Relaxed structures from a DFT study of the aqueous cleavage of the Si-O bond of SiF3-OSn(OH)3 (a cluster model of a silicate of Sn) by water (helped by H3PO4); 3 further explicit waters

They can include metastable forms and fragments. Learned potentials proposed many of the starting structures.

The reactants' complex (3 F, 14 H, 12 O, 1 P, 1 Si and 1 Sn atoms, singlet), relaxed in B3LYP-D4 in a continuum of water:
32
pbc="F F F"
O 0.205 1.855 1.784
Sn 0.799 0.922 -0.118
O 1.362 -0.163 -1.748
O -0.947 1.597 -0.962
O -0.296 -0.652 0.696
Si -0.814 -1.011 2.143
F 0.272 -0.906 3.299
F -1.327 -2.518 2.184
F -2.053 -0.139 2.63
O 2.393 0.038 1.091
O -2.668 -2.329 -3.315
P -1.776 -1.492 -2.489
O -0.481 -1.051 -3.262
O -2.494 -0.188 -1.978
O -1.288 -2.28 -1.201
O -2.059 2.951 1.161
O 2.22 -2.553 0.962
O 1.938 2.552 -0.404
H 0.856 2.46 2.179
H 1.965 -0.889 -1.52
H -1.882 0.528 -1.571
H 3.283 0.37 0.883
H 2.421 -0.976 1.039
H -0.673 2.359 1.69
H 0.28 -0.687 -2.665
H -0.766 2.259 -1.65
H -1.922 2.51 0.289
H -2.82 2.503 1.562
H 1.619 -2.758 0.227
H 3.031 -3.05 0.77
H 2.486 2.44 -1.198
H -0.865 -1.703 -0.508

The products' complex (3 F, 14 H, 12 O, 1 P, 1 Si and 1 Sn atoms, singlet), relaxed in B3LYP-D4 in a continuum of water:
32
pbc="F F F"
O -1.205 3.378 0.097
Sn -0.964 1.418 -0.276
O -0.182 1.694 -2.138
O -1.491 0.958 1.815
O 1.017 1.515 0.666
Si 2.644 -0.57 -2.249
F 3.435 0.542 -1.426
F 2.33 -1.716 -1.184
F 3.694 -1.224 -3.248
O 1.405 -0.017 -3.048
O -0.958 -2.648 -1.939
P -1.283 -1.899 -0.698
O -0.502 -0.582 -0.495
O -0.97 -2.826 0.551
O -2.826 -1.549 -0.586
O -2.874 1.002 -0.871
O -0.416 -1.283 2.647
O 2.035 -0.726 1.627
H -1.079 3.578 1.038
H 0.125 2.601 -2.291
H -2.451 0.936 1.968
H 0.747 0.698 -2.665
H 1.69 1.967 0.129
H -0.846 -2.324 1.406
H -3.534 1.543 -0.409
H 2.849 -0.615 2.145
H 1.43 0.66 0.997
H -3.008 -0.552 -0.695
H 0.545 -1.143 2.457
H -0.49 -1.552 3.575
H 2.255 -1.356 0.92
H -1.121 0.092 2.18

An intermediate (3 F, 14 H, 12 O, 1 P, 1 Si and 1 Sn atoms, singlet), relaxed in B3LYP-D4 in a continuum of water:
32
pbc="F F F"
O -1.551 2.033 -0.525
Sn -1.348 -0.162 -0.686
O -1.822 -0.494 1.26
O -1.101 -2.303 -1.047
O 0.574 0.111 -0.154
Si 1.908 -0.76 0.264
F 2.888 0.61 0.288
F 2.821 -1.362 -0.973
F 1.087 -2.298 0.266
O 1.464 -1.094 -3.435
O 0.483 2.284 1.346
P 0.365 1.955 2.898
O 1.695 1.212 3.311
O -0.815 0.949 3.082
O 0.204 3.193 3.686
O -3.156 -0.192 -1.536
O 2.234 -0.969 1.9
O -0.641 0.201 -2.692
H -2.47 2.342 -0.436
H -1.189 0.383 2.299
H -1.082 -2.57 -1.983
H 2.055 -1.235 -2.671
H 1.993 -0.595 -4.077
H -1.036 2.431 0.213
H -0.242 -2.584 -0.637
H -1.313 0.07 -3.384
H 1.911 0.357 2.829
H -3.846 -0.38 -0.878
H -2.778 -0.569 1.411
H 1.833 -1.758 2.296
H 0.673 1.494 0.752
H 0.201 -0.298 -2.987

An intermediate (3 F, 14 H, 12 O, 1 P, 1 Si and 1 Sn atoms, singlet), relaxed in B3LYP-D4 in a continuum of water:
32
pbc="F F F"
O 1.045 -3.18 -0.934
Sn 0.28 -1.421 -0.404
O 1.705 -0.492 -1.666
O -1.185 -2.388 0.903
O -0.395 0.371 0.041
Si -1.549 1.206 0.83
F -2.344 -0.2 1.479
F -1.257 1.673 2.371
F -0.871 2.722 0.308
O -3.46 -0.499 -1.699
O 1.671 3.277 0.688
P 2.695 2.058 0.662
O 4.072 2.803 0.987
O 2.359 1.069 1.75
O 2.855 1.51 -0.731
O -1.117 -1.493 -2.039
O -2.991 1.573 0.066
O 1.538 -1.254 1.316
H 0.57 -3.917 -0.517
H 2.38 -1.09 -2.03
H -1.735 -3.073 0.481
H 1.908 -0.29 1.494
H -1.207 -2.366 -2.459
H 0.719 3.039 0.547
H -1.797 -1.673 1.233
H 2.284 -1.876 1.349
H 4.137 3.147 1.894
H -2.062 -1.115 -1.889
H 2.197 0.346 -1.26
H -2.982 2.411 -0.421
H -3.401 0.256 -1.065
H -4.063 -1.136 -1.285

An intermediate (3 F, 14 H, 12 O, 1 P, 1 Si and 1 Sn atoms, singlet), relaxed in B3LYP-D4 in a continuum of water:
32
pbc="F F F"
O -1.474 1.803 -0.517
Sn -1.603 -0.338 -0.489
O -2.042 -0.356 1.469
O -1.402 -2.497 -0.64
O 0.446 -0.24 0.199
Si 1.839 -1.213 0.334
F 1.152 -2.347 -0.731
F 1.876 -2.355 1.491
F 2.497 -0.096 1.44
O 1.683 0.167 -2.906
O 0.407 2.141 1.139
P 0.187 2.309 2.646
O 1.367 1.491 3.365
O -1.164 1.566 3.037
O 0.156 3.685 3.205
O -3.469 -0.388 -1.181
O 3.068 -0.973 -0.754
O -0.772 -0.311 -2.448
H -0.753 2.13 0.138
H -1.455 0.818 2.428
H -0.447 -2.756 -0.671
H 2.288 -0.269 -2.264
H 1.935 -0.175 -3.778
H -1.296 2.205 -1.386
H -1.822 -3.003 0.079
H 0.239 -0.133 -2.609
H 1.792 0.824 2.783
H -3.502 -0.546 -2.139
H -3.001 -0.422 1.615
H 3.757 -0.352 -0.47
H 0.547 0.687 0.63
H -1.033 -1.059 -3.013

An intermediate (3 F, 14 H, 12 O, 1 P, 1 Si and 1 Sn atoms, singlet), relaxed in B3LYP-D4 in a continuum of water:
32
pbc="F F F"
O 1.283 -2.889 -0.65
Sn 0.372 -1.118 -0.416
O 1.494 -0.002 -1.685
O -0.921 -2.302 0.902
O -0.745 0.49 -0.03
Si -1.865 1.157 0.904
F -1.5 1.87 2.319
F -3.4 1.367 0.415
F -2.319 -0.262 1.739
O -2.307 -3.729 -0.932
O 0.873 3.574 0.122
P 2.084 2.77 0.52
O 3.195 3.86 0.9
O 1.904 1.798 1.663
O 2.733 2.043 -0.727
O -1.031 -1.644 -2.04
O -1.507 2.799 0.061
O 1.474 -0.646 1.358
H 1.945 -2.843 -1.359
H 2.131 -0.539 -2.183
H -1.478 -2.948 0.391
H 1.681 0.375 1.482
H -1.607 -2.424 -1.809
H -0.51 3.109 0.088
H -1.549 -1.69 1.356
H 2.306 -1.137 1.464
H 4.016 3.481 1.258
H -1.627 -0.918 -2.295
H 2.229 1.231 -1.086
H -2.054 3.554 0.333
H -2.026 -4.624 -1.184
H -3.276 -3.763 -0.88

The products' complex (3 F, 14 H, 12 O, 1 P, 1 Si and 1 Sn atoms, singlet), relaxed in B3LYP-D4 in a continuum of water:
32
pbc="F F F"
O -1.531 3.163 0.456
Sn -1.046 1.341 -0.216
O 0.762 1.984 -1.161
O -1.604 0.558 3.465
O 0.218 1.087 1.541
Si 2.306 -0.722 -2.725
F 1.919 -2.234 -2.319
F 1.141 -0.29 -3.736
F 3.586 -0.918 -3.667
O 2.527 0.244 -1.523
O -0.771 -2.942 -1.585
P -0.805 -1.984 -0.318
O -0.447 -0.564 -0.797
O 0.356 -2.475 0.623
O -2.15 -2.11 0.315
O -2.204 1.55 -1.833
O -2.633 0.393 0.964
O 2.141 -0.613 0.94
H -1.592 -0.26 3.989
H 1.16 2.786 -0.782
H -1.823 1.267 4.091
H 1.522 1.273 -1.294
H 0.978 0.441 1.418
H 1.103 -1.806 0.775
H -2.156 0.761 -2.395
H 2.953 -0.745 1.452
H -0.286 0.841 2.36
H -2.626 -0.596 0.774
H -2.46 0.471 1.939
H -1.038 3.384 1.262
H 2.404 -0.306 0.021
H 0.095 -2.977 -2.033
